Relaxed structures from a DFT study of one triplet O2 molecule in amorphous ZrSiO4

They can include metastable forms, forms that only their symmetry keeps from distorting, and reference structures, such as a clean host or a free molecule. Many lattices were held, and may come from another functional. Learned potentials proposed many of the starting structures, and made any amorphous part.

A cell of the film with one added O2 (74 O, 18 Si and 18 Zr atoms, net moment 2 μB), relaxed in r2SCAN+rVV10:
110
Lattice="10.8453 0.2097 0.1719 0.2125 11.2093 -0.0007 0.1742 0.0019 11.5786" pbc="T T T"
O 3.719 1.145 0.19
Zr 3.892 7.868 0.234
O 3.219 9.702 0.436
O 9.509 0.993 0.528
O 1.27 0.598 0.638
Zr 10.375 5.381 0.753
Si 2.99 11.256 0.866
O 10.09 7.368 1.027
Zr 7.075 10.067 1.009
O 5.941 8.473 1.132
O 6.824 0.939 1.19
O 10.832 10.006 1.304
Si 10.697 0.404 1.449
O 1.24 4.956 1.458
O 7.868 5.444 1.651
O 5.122 2.59 1.898
Zr 6.171 6.598 1.878
Si 10.119 8.694 1.911
O 4.084 6.898 2.019
O 8.612 9.142 2.421
O 3.276 11.187 2.468
O 9.954 4.579 2.738
O 10.482 0.996 2.938
Si 8.36 4.589 2.95
Zr 6.428 1.35 3.07
Si 4.465 3.502 3.056
O 5.185 4.975 3.14
O 6.504 10.522 3.111
O 7.619 3.151 3.169
O 2.883 3.402 3.185
O 11.042 8.395 3.235
Zr 1.164 4.402 3.362
O 3.751 8.777 3.763
Si 3.232 10.275 3.789
O 6.211 7.487 3.913
Zr 4.136 6.873 4.141
O 7.974 0.754 4.34
O 7.913 5.326 4.342
O 2.365 5.802 4.32
O 1.684 10.127 4.323
O 5.218 2.68 4.351
Si 0.446 9.089 4.376
Zr 8.009 9.879 4.361
O 0.177 2.878 4.515
Zr 9.887 1.347 4.804
O 10.042 10.336 4.789
O 4.111 11.23 4.773
Zr 6.69 3.853 5.179
O 10.662 5.773 5.282
O 8.83 7.963 5.281
O 0.509 7.905 5.526
O 8.587 2.969 5.674
O 5.629 5.468 5.684
Zr 6.961 6.98 5.782
Si 9.918 7.05 6.105
O 3.522 7.269 6.13
Si 3.558 0.619 6.211
O 2.475 1.834 6.199
O 7.282 9.949 6.188
Zr 10.132 4.024 6.324
Zr 1.771 6.296 6.294
O 1.464 4.211 6.577
O 4.898 1.259 6.832
O 8.615 6.033 6.819
O 0.637 9.998 6.783
O 10.551 1.684 6.969
O 3.161 10.615 7.062
O 6.407 3.335 7.213
Si 2.292 3.022 7.299
O 5.978 7.719 7.26
O 10.361 10.01 7.399
O 10.684 6.855 7.635
O 7.739 0.827 7.712
Si 7.369 10.515 7.707
Si 5.111 2.523 7.814
O 3.766 3.421 7.833
O 9.373 3.893 8.203
O 2.417 6.221 8.199
Zr 4.28 7.337 8.198
Si 0.273 1.339 8.331
O 5.89 10.388 8.324
O 1.371 2.529 8.535
Zr 7.84 2.55 8.644
O 2.456 8.736 8.637
Si 2.585 10.346 8.554
O 8.35 9.681 8.661
O 1.236 11.2 8.817
Zr 9.038 5.83 8.991
O 4.964 5.76 9.132
O 5.725 2.048 9.22
Zr 1.171 7.204 9.527
O 9.875 1.747 9.555
O 7.363 4.806 9.647
O 3.725 10.883 9.57
Si 5.181 10.162 9.745
O 8.304 7.432 9.81
O 10.599 8.794 9.795
O 4.902 8.544 9.905
Si 8.995 8.903 9.915
O 10.673 5.889 10.241
Si 5.882 5.163 10.323
O 7.796 2.242 10.683
O 6.06 10.786 10.945
O 2.461 7.086 10.995
Si 9.378 2.182 11.095
O 5.342 3.845 11.062
O 8.634 9.614 11.305
Zr 5.651 1.922 11.414
O 5.818 6.307 11.496
O 9.931 3.591 11.569

A cell of the film with one added O2 (74 O, 18 Si and 18 Zr atoms, net moment 2 μB), relaxed in r2SCAN+rVV10:
110
Lattice="11.8023 -0.2052 0.0199 -0.2022 11.2894 0.054 0.0179 0.0554 11.0866" pbc="T T T"
Zr 11.624 2.736 0.114
O 4.173 4.456 0.078
Zr 6.193 5.475 0.148
O 0.015 8.461 0.136
Si 11.019 9.653 0.11
O 1.635 6.079 0.35
O 9.784 6.36 0.455
O 3.735 9.054 0.625
O 9.531 9.516 0.746
Zr 8.064 8.163 0.882
O 0.116 10.942 0.924
O 10.006 2.019 0.955
Si 8.442 1.671 1.199
O 1.416 2.05 1.167
O 7.348 6.269 1.646
Si 4.083 4.187 1.665
Si 1.284 0.548 1.767
O 7.776 3.049 1.825
O 0.325 4.305 1.837
Si 1.321 5.664 1.897
O 4.599 2.704 1.984
Si 9.985 6.11 2.024
O 5.157 5.295 2.119
O 2.765 -0.025 2.155
O 8.223 0.496 2.281
O 2.625 4.514 2.293
O 11.597 6.346 2.323
O 6.879 8.608 2.502
Zr 3.756 9.384 2.529
O 9.402 7.509 2.702
O 9.463 4.818 2.813
O 2.034 6.86 2.843
O 5.147 10.791 2.833
O 0.521 0.979 3.181
Zr 4.202 1.247 3.214
Si 8.28 3.769 3.214
Zr 1.199 3.149 3.408
Zr 6.231 6.592 3.398
Zr 7.215 10.413 3.472
O 4.541 7.808 3.55
Zr 0.366 8.111 3.609
O 11.311 9.687 3.629
O 7.015 4.505 3.897
O 2.245 9.153 3.962
O 2.763 2.181 4.07
O 8.848 2.69 4.285
Si 8.97 7.89 4.293
O 8.704 9.453 4.339
Si 11.466 11.068 4.438
O 11.441 2.947 4.58
O 5.662 1.932 4.707
Zr 3.08 6.792 4.723
O 7.687 7.025 4.703
O 10.341 0.569 4.846
O 1.767 4.792 4.764
O 4.83 5.645 4.864
O 10.354 7.435 5.007
Si 10.141 2.167 5.14
O 3.94 11.239 5.193
O 0.962 7.337 5.266
O 6.596 10.901 5.31
Zr 5.726 3.938 5.503
Si 5.592 0.559 5.647
O 0.767 11.075 5.584
Zr 2.408 10.04 6.005
Si 1.357 4.892 6.336
O 3.36 8.169 6.265
O 4.125 3.415 6.524
O 10.068 2.452 6.708
O 2.501 6.034 6.764
O 11.683 5.119 6.853
Zr 11.276 7.528 6.875
O 6.97 4.162 6.957
O 5.58 0.925 7.228
O 1.608 3.5 7.219
O 10.348 9.299 7.167
O 1.266 8.691 7.391
Si 2.433 7.518 7.64
O 3.238 10.677 7.723
Si 3.171 3.295 7.797
O 7.682 6.481 7.901
Zr 10.884 3.54 8.155
Si 4.357 0.553 8.263
Si 7.648 4.857 8.26
O 9.129 4.308 8.541
Si 9.729 9.893 8.527
O 8.638 11.104 8.487
O 3.474 1.882 8.557
O 10.626 6.916 8.61
O 6.294 8.767 8.582
O 3.359 4.519 8.804
O 3.608 7.772 8.778
O 1.502 6.719 8.913
Si 7.519 7.749 8.88
O 8.795 8.699 9.201
O 11.479 2.083 9.398
O 6.739 4.584 9.581
O 4.994 11.163 9.568
O 10.867 10.214 9.652
Zr 7.119 11.082 9.762
Zr 3.15 6.004 10.031
Zr 4.769 8.945 10.014
O 1.958 10.124 9.958
O 11.481 4.501 10.124
O 2.301 0.024 10.171
Zr 11.576 6.545 10.239
O 7.362 7.085 10.373
O 4.877 6.952 10.711
O 7.738 1.282 10.895
O 6.689 9.617 11.029

A cell of the film with one added O2 (74 O, 18 Si and 18 Zr atoms, net moment 2 μB), relaxed in r2SCAN+rVV10:
110
Lattice="11.8023 -0.2052 0.0199 -0.2022 11.2894 0.054 0.0179 0.0554 11.0866" pbc="T T T"
Zr 11.609 2.729 0.123
O 4.239 4.363 0.076
Si 11.137 9.643 0.115
Zr 6.154 5.491 0.168
O 0.115 8.442 0.166
O 1.605 6.005 0.332
O 9.705 6.466 0.407
O 3.782 9.18 0.568
Zr 8.12 8.265 0.823
O 9.663 9.527 0.795
O 0.285 10.961 0.814
O 9.983 1.992 0.924
Si 8.411 1.664 1.189
O 1.463 2.082 1.151
O 7.332 6.335 1.576
Si 1.359 0.573 1.733
Si 4.111 4.138 1.669
O 7.773 3.041 1.847
O 0.315 4.277 1.858
Si 1.301 5.628 1.885
O 4.615 2.668 2.047
Si 9.939 6.148 1.973
O 5.198 5.23 2.138
O 2.818 0.002 2.172
O 11.562 6.342 2.24
O 8.212 0.495 2.286
O 2.642 4.493 2.262
O 6.928 8.655 2.459
Zr 3.763 9.403 2.487
O 9.39 7.535 2.687
O 9.427 4.846 2.752
O 1.997 6.82 2.826
O 5.158 10.778 2.878
O 0.545 0.97 3.13
Si 8.281 3.78 3.218
Zr 4.227 1.225 3.286
Zr 1.253 3.136 3.399
Zr 6.237 6.597 3.368
O 4.547 7.795 3.481
O 11.296 9.68 3.498
Zr 7.217 10.424 3.5
Zr 0.347 8.096 3.557
O 7.018 4.507 3.913
O 2.244 9.109 3.905
O 2.771 2.155 4.132
O 8.881 2.739 4.311
Si 8.973 7.904 4.282
Si 11.442 11.042 4.344
O 8.718 9.467 4.362
O 11.476 2.968 4.526
Zr 3.069 6.827 4.702
O 7.681 7.042 4.677
O 10.342 0.587 4.761
O 5.639 1.881 4.816
O 1.817 4.794 4.758
O 4.803 5.65 4.836
O 10.365 7.436 4.978
Si 10.198 2.182 5.105
O 0.974 7.357 5.236
O 3.894 11.168 5.224
O 6.563 10.857 5.356
Zr 5.673 3.96 5.5
O 0.685 10.983 5.525
Si 5.534 0.476 5.72
Zr 2.339 9.999 6.008
Si 1.412 4.889 6.329
O 3.384 8.18 6.27
O 4.148 3.349 6.594
O 10.219 2.444 6.683
O -0.069 5.339 6.807
O 2.542 6.036 6.765
O 6.876 4.402 6.932
Zr 11.295 7.49 6.86
O 7.786 1.826 6.997
O 1.612 3.491 7.212
O 10.277 9.198 7.235
O 5.426 0.728 7.315
O 1.276 8.618 7.408
Si 2.506 7.506 7.672
Si 3.153 3.227 7.838
O 2.952 10.67 7.776
O 7.719 6.635 7.915
Zr 10.921 3.594 8.147
O 7.618 2.024 8.194
Si 7.664 5.006 8.212
Si 4.175 0.423 8.355
O 9.132 4.382 8.364
O 6.427 9.059 8.509
O 3.385 1.822 8.629
O 10.679 6.847 8.597
Si 9.756 9.803 8.633
O 8.652 10.985 8.617
O 3.337 4.453 8.839
O 3.737 7.689 8.793
O 1.552 6.715 8.943
Si 7.512 7.907 8.86
O 11.501 2.128 9.386
O 8.884 8.587 9.405
O 6.832 4.734 9.581
O 10.969 10.152 9.648
O 4.82 11.035 9.635
Zr 6.983 11.205 9.668
Zr 3.132 5.947 10.051
O 11.392 4.516 10.168
Zr 11.597 6.554 10.249
Zr 4.995 8.77 10.151
O 6.938 7.358 10.32
O 7.664 1.327 10.9
O 4.674 6.895 10.995
O 6.782 9.79 11.041

A cell of the film with one added O2 (74 O, 18 Si and 18 Zr atoms, net moment 2 μB), relaxed in r2SCAN+rVV10:
110
Lattice="11.8023 -0.2052 0.0199 -0.2022 11.2894 0.054 0.0179 0.0554 11.0866" pbc="T T T"
Zr 11.573 2.745 0.138
O 4.182 4.366 0.104
Si 11.084 9.623 0.146
Zr 6.115 5.473 0.181
O 0.095 8.44 0.168
O 1.605 6.004 0.348
O 9.708 6.457 0.403
O 3.752 9.219 0.53
Zr 8.09 8.219 0.817
O 9.617 9.487 0.831
O 0.218 10.936 0.865
O 9.964 2.029 0.983
O 1.43 2.061 1.09
Si 8.384 1.693 1.153
O 7.321 6.305 1.569
Si 1.323 0.579 1.73
Si 4.084 4.126 1.696
O 7.725 3.064 1.805
O 0.307 4.273 1.896
Si 1.296 5.628 1.901
Si 9.949 6.139 1.968
O 4.587 2.652 2.058
O 2.781 0.002 2.182
O 8.143 0.504 2.217
O 5.188 5.208 2.158
O 2.626 4.491 2.306
O 11.565 6.35 2.251
O 6.899 8.627 2.44
Zr 3.736 9.388 2.461
O 9.448 4.818 2.717
O 9.374 7.504 2.693
O 1.996 6.825 2.84
O 5.127 10.75 2.876
O 0.515 1.004 3.129
Si 8.287 3.771 3.178
Zr 4.209 1.209 3.305
Zr 6.237 6.603 3.367
Zr 7.211 10.418 3.448
Zr 1.223 3.155 3.462
O 4.532 7.781 3.452
Zr 0.356 8.1 3.58
O 11.326 9.691 3.551
O 7.06 4.528 3.905
O 2.267 9.115 3.932
O 2.75 2.142 4.134
O 8.89 2.692 4.228
Si 8.973 7.909 4.28
O 8.725 9.476 4.297
Si 11.477 11.067 4.377
O 11.474 2.947 4.639
Zr 3.082 6.813 4.71
O 7.667 7.073 4.69
O 10.368 0.573 4.832
O 5.696 1.918 4.783
O 1.803 4.791 4.795
O 4.842 5.671 4.851
O 10.361 7.452 4.993
Si 10.149 2.169 5.137
O 0.976 7.352 5.251
O 6.639 10.897 5.311
O 3.979 11.233 5.262
Zr 5.733 3.961 5.482
O 0.782 11.031 5.51
Si 5.643 0.534 5.715
Zr 2.422 10.024 6.007
O 3.408 8.171 6.263
Si 1.404 4.882 6.372
O 4.16 3.394 6.515
O 10.011 2.478 6.701
O -0.082 5.314 6.846
O 2.531 6.048 6.777
Zr 11.321 7.521 6.867
O 6.942 4.232 6.957
O 10.323 9.239 7.215
O 5.64 0.809 7.325
O 1.663 3.495 7.25
O 1.32 8.667 7.408
Si 2.521 7.521 7.671
O 3.199 10.653 7.731
Si 3.232 3.274 7.806
O 7.617 6.57 7.901
O 1.003 0.515 8.188
Zr 10.809 3.586 8.157
Si 7.602 4.946 8.248
Si 4.339 0.475 8.319
O 9.085 4.407 8.521
O 6.374 9.028 8.486
O 8.63 11.014 8.518
O 3.543 1.869 8.566
O 10.676 6.88 8.589
Si 9.713 9.812 8.591
O 3.443 4.503 8.802
O 3.744 7.687 8.797
Si 7.455 7.869 8.825
O 1.552 6.738 8.943
O 1.456 0.397 9.315
O 8.828 8.584 9.312
O 11.291 2.133 9.422
O 6.719 4.692 9.584
O 4.904 11.098 9.648
O 10.852 10.131 9.694
Zr 7.02 11.187 9.659
Zr 3.127 5.95 10.055
Zr 4.982 8.776 10.142
O 11.441 4.525 10.159
Zr 11.599 6.557 10.239
O 6.924 7.33 10.307
O 7.709 1.371 10.819
O 4.655 6.907 11.017
O 6.796 9.773 11.025

A cell of the film with one added O2 (74 O, 18 Si and 18 Zr atoms, net moment 2 μB), relaxed in r2SCAN+rVV10:
110
Lattice="11.8023 -0.2052 0.0199 -0.2022 11.2894 0.054 0.0179 0.0554 11.0866" pbc="T T T"
Zr 11.642 2.73 0.108
O 0.093 8.468 0.072
O 4.179 4.436 0.18
Zr 6.216 5.491 0.167
O 4.426 1.282 0.393
O 1.641 6.065 0.361
O 9.799 6.397 0.458
O 3.7 9.103 0.615
O 9.62 9.504 0.718
O 0.233 10.967 0.801
Zr 8.12 8.179 0.877
O 10.038 1.991 0.958
Si 8.472 1.627 1.169
O 1.468 2.074 1.155
Si 1.309 0.567 1.742
O 7.376 6.278 1.651
O 7.788 3.019 1.771
O 0.32 4.306 1.831
Si 4.092 4.325 1.791
Si 1.307 5.678 1.913
Si 9.98 6.111 2.026
O 5.074 5.552 2.107
O 2.764 -0.01 2.198
O 8.229 0.478 2.275
O 11.593 6.348 2.334
O 4.702 2.973 2.378
O 2.597 4.558 2.354
O 6.907 8.618 2.506
Zr 3.739 9.418 2.538
O 9.409 7.514 2.709
O 9.452 4.805 2.784
O 2.029 6.894 2.843
O 5.138 10.821 2.852
O 0.478 0.988 3.121
Si 8.258 3.759 3.169
Zr 4.197 1.288 3.257
Zr 1.183 3.162 3.42
Zr 6.247 6.655 3.414
Zr 7.208 10.417 3.484
O 4.56 7.887 3.611
Zr 0.365 8.118 3.616
O 11.302 9.693 3.558
O 6.984 4.507 3.83
O 2.237 9.155 3.98
O 2.695 2.122 4.102
O 8.813 2.693 4.263
Si 8.986 7.902 4.301
O 8.713 9.464 4.344
Si 11.439 11.069 4.382
O 11.406 2.959 4.554
Zr 3.086 6.83 4.734
O 7.718 7.026 4.729
O 10.32 0.575 4.808
O 5.665 1.896 4.757
O 1.766 4.779 4.787
O 4.828 5.662 4.859
O 10.38 7.442 4.994
Si 10.112 2.171 5.115
O 3.907 11.23 5.218
O 0.976 7.334 5.275
O 6.571 10.849 5.332
Zr 5.715 3.939 5.469
O 0.726 11.056 5.541
Si 5.574 0.516 5.673
Zr 2.361 10.039 6.025
O 3.353 8.186 6.293
Si 1.385 4.881 6.362
O 4.158 3.396 6.559
O 10.051 2.456 6.684
O 2.527 6.031 6.778
O 6.957 4.201 6.923
O 11.702 5.103 6.872
Zr 11.283 7.488 6.875
O 10.341 9.255 7.137
O 1.638 3.491 7.241
O 5.545 0.852 7.255
O 1.248 8.659 7.418
Si 2.44 7.51 7.664
Si 3.195 3.261 7.826
O 3.122 10.655 7.789
O 7.696 6.497 7.9
Zr 10.856 3.531 8.154
Si 7.627 4.87 8.245
Si 4.315 0.486 8.284
O 8.666 11.098 8.42
O 9.098 4.296 8.535
Si 9.756 9.888 8.49
O 3.464 1.838 8.588
O 10.621 6.9 8.617
O 6.326 8.794 8.588
O 3.607 7.766 8.809
O 3.39 4.466 8.86
O 1.52 6.674 8.923
Si 7.537 7.758 8.884
O 8.801 8.73 9.217
O 11.461 2.082 9.39
O 4.996 11.064 9.539
O 6.709 4.615 9.566
O 10.909 10.213 9.593
Zr 7.15 11 9.696
O 11.465 4.492 10.126
Zr 3.16 5.971 10.054
Zr 4.79 8.915 10.055
Zr 11.592 6.538 10.235
O 7.381 7.094 10.377
O 4.885 6.933 10.716
O 7.818 1.183 10.855
O 5.199 2.091 10.879
O 6.714 9.596 11.046
Si 11.116 9.715 11.134

A cell of the film with one added O2 (74 O, 18 Si and 18 Zr atoms, net moment 2 μB), relaxed in r2SCAN+rVV10:
110
Lattice="11.8023 -0.2052 0.0199 -0.2022 11.2894 0.054 0.0179 0.0554 11.0866" pbc="T T T"
Zr 11.546 2.808 0.058
Zr 5.984 5.495 0.093
O 1.461 6.157 0.295
O 3.725 9.287 0.387
O 9.819 6.565 0.48
Si 11.113 9.501 0.537
Zr 8.053 8.16 0.791
O 0.032 11.144 0.756
O 9.922 2.07 0.853
O 9.541 9.506 0.894
Si 8.358 1.689 1.09
O 1.38 2.131 1.099
O 0.227 8.593 1.219
O 7.275 6.28 1.465
Si 4.007 4.135 1.611
Si 1.224 0.64 1.696
O 0.273 4.309 1.729
O 7.66 3.019 1.772
Si 1.235 5.7 1.858
O 4.479 2.646 1.95
Si 9.96 6.128 2.043
O 2.67 0.005 2.087
O 8.159 0.484 2.149
O 5.129 5.196 2.076
O 2.556 4.546 2.202
Zr 3.656 9.377 2.344
O 6.856 8.599 2.383
O 11.53 6.217 2.507
O 9.357 4.787 2.643
O 2.02 6.915 2.706
O 9.323 7.485 2.727
O 5.04 10.744 2.778
O 0.428 1.051 3.106
Si 8.2 3.756 3.134
Zr 4.108 1.214 3.215
Zr 1.151 3.194 3.335
Zr 6.177 6.597 3.294
O 4.486 7.806 3.354
Zr 0.338 8.255 3.386
Zr 7.144 10.42 3.355
O 11.206 9.783 3.658
O 6.976 4.535 3.836
O 2.231 9.206 3.859
O 2.674 2.182 4.04
O 8.819 2.71 4.206
Si 8.88 7.914 4.302
O 8.608 9.48 4.289
Si 11.635 -0.117 4.377
O 11.407 3.068 4.517
Zr 3.012 6.841 4.603
O 5.548 2.003 4.719
O 1.826 4.836 4.65
O 7.56 7.074 4.659
O 4.777 5.692 4.768
O 10.369 0.705 4.948
O 4.123 -0.023 5.128
Si 10.112 2.319 5.137
O 0.941 7.372 5.091
O 10.241 7.47 5.052
O 6.588 11.018 5.184
Zr 5.66 4.003 5.454
O 0.792 11.143 5.506
Si 5.567 0.603 5.622
Zr 2.384 10.043 5.94
Si 1.442 4.825 6.231
O 3.392 8.175 6.169
O 9.968 2.769 6.665
O -0.034 5.3 6.69
O 2.497 6.036 6.726
Zr 11.357 7.36 6.739
O 4.272 3.595 6.778
O 7.017 4.227 6.813
O 1.712 3.377 6.95
O 5.582 0.856 7.225
O 1.298 8.658 7.272
O 10.387 9.024 7.418
Si 2.516 7.537 7.564
O 3.182 10.627 7.686
Si 3.117 3.24 7.83
O 7.556 6.541 7.843
O 0.553 0.186 8.238
Zr 10.676 3.91 8.168
Si 7.452 4.916 8.199
Si 4.338 0.456 8.257
O 10.631 6.49 8.44
O 6.536 9.095 8.439
O 3.469 1.807 8.524
O 8.849 4.334 8.726
O 3.749 7.638 8.694
Si 7.446 7.808 8.802
O 2.867 4.364 8.946
O 1.474 6.885 8.906
Si 9.916 9.433 8.882
O 9.048 10.781 9.058
O 1.24 0.283 9.245
O 11.379 2.394 9.261
O 6.38 4.743 9.406
O 8.858 8.279 9.467
O 4.978 11.06 9.532
Zr 7.144 11.103 9.65
Zr 2.994 5.986 10.015
Zr 4.952 8.791 10.048
O 11.147 9.143 9.992
O 11.316 4.682 10.215
Zr 11.509 6.642 10.161
O 6.763 7.331 10.237
O 7.659 1.353 10.769
O 4.523 6.94 10.997
O 6.796 9.744 11.006
O 4.118 4.45 11.107

A cell of the film with one added O2 (74 O, 18 Si and 18 Zr atoms, net moment 2 μB), relaxed in r2SCAN+rVV10:
110
Lattice="11.8023 -0.2052 0.0199 -0.2022 11.2894 0.054 0.0179 0.0554 11.0866" pbc="T T T"
Zr 11.635 2.776 0.075
Zr 6.091 5.467 0.113
O 1.549 6.16 0.309
O 3.807 9.249 0.408
O 9.915 6.535 0.51
Si 11.213 9.489 0.548
O 0.14 11.138 0.727
Zr 8.142 8.138 0.829
O 10.017 2.032 0.894
O 9.639 9.486 0.902
O 1.471 2.116 1.136
Si 8.463 1.647 1.18
O 0.323 8.593 1.253
O 7.369 6.257 1.499
Si 4.103 4.115 1.61
Si 1.316 0.611 1.704
O 0.367 4.3 1.721
O 7.762 2.989 1.832
O 4.569 2.622 1.934
Si 1.324 5.69 1.869
O 2.764 -0.023 2.08
O 5.221 5.17 2.091
Si 10.05 6.11 2.075
O 2.651 4.532 2.195
O 8.281 0.46 2.262
O 6.957 8.567 2.435
Zr 3.733 9.347 2.365
O 11.621 6.197 2.532
O 9.433 4.783 2.696
O 2.111 6.899 2.721
O 9.422 7.479 2.752
O 5.127 10.716 2.782
O 0.533 1.008 3.122
Zr 4.198 1.187 3.194
Si 8.279 3.749 3.186
Zr 1.264 3.169 3.312
Zr 6.261 6.564 3.325
O 4.574 7.786 3.382
Zr 0.415 8.241 3.405
Zr 7.216 10.381 3.415
O 11.265 9.762 3.673
O 7.036 4.506 3.873
O 2.296 9.192 3.868
O 2.779 2.167 4.039
O 8.898 2.722 4.274
Si 8.966 7.887 4.332
Si 11.708 -0.141 4.392
O 8.678 9.45 4.363
O 11.499 3.075 4.451
Zr 3.096 6.826 4.622
O 5.611 1.956 4.72
O 1.932 4.814 4.654
O 7.659 7.024 4.679
O 4.851 5.66 4.794
O 10.454 0.713 4.943
Si 10.239 2.332 5.127
O 1.031 7.357 5.109
O 10.333 7.446 5.072
O 6.58 10.934 5.231
O 3.932 11.225 5.158
Zr 5.707 3.962 5.484
Si 5.565 0.555 5.625
O 0.827 11.109 5.557
Zr 2.428 10.017 5.97
Si 1.543 4.809 6.232
O 3.471 8.163 6.19
O 10.188 2.796 6.654
O 0.073 5.305 6.687
O 2.601 6.01 6.74
O 4.334 3.542 6.827
O 7.078 4.207 6.827
Zr 11.444 7.334 6.757
O 8.243 1.204 6.949
O 1.774 3.363 6.966
O 5.51 0.852 7.202
O 1.372 8.616 7.298
O 10.472 9.002 7.453
Si 2.604 7.51 7.583
O 3.172 10.605 7.737
Si 3.163 3.2 7.873
O 7.661 6.511 7.865
O 7.965 1.61 8.074
Zr 10.828 3.917 8.192
Si 7.56 4.884 8.206
Si 4.351 0.425 8.293
O 10.728 6.442 8.456
O 6.65 9.066 8.481
O 3.472 1.768 8.594
O 8.97 4.288 8.684
O 3.838 7.609 8.713
Si 7.553 7.773 8.834
O 1.563 6.853 8.924
Si 10.012 9.394 8.924
O 2.914 4.336 8.979
O 9.145 10.73 9.15
O 11.509 2.364 9.278
O 6.522 4.701 9.44
O 8.97 8.226 9.506
O 5.062 11.03 9.526
Zr 7.236 11.078 9.723
Zr 3.085 5.966 10.033
O 11.266 9.118 10.007
Zr 5.05 8.76 10.079
O 11.407 4.655 10.239
Zr 11.598 6.618 10.181
O 6.87 7.29 10.264
O 7.73 1.284 10.89
O 4.624 6.91 11.013
O 4.226 4.429 11.106
O 6.852 9.688 11.064
